1. Si(100)-(2×1), with one F on each dimer atom, etch step (*Ge)2SiF2 → the surface without it + SiF2(g) (SiF2 leaving; once the site has reacted with 1 F2; Ge in place of two of the site's Si neighbours), 1.18 nm² cell: r2SCAN+rVV10 (remark: the saddle covers only part of the step) ZPE correction to the activation energy -0.08 eV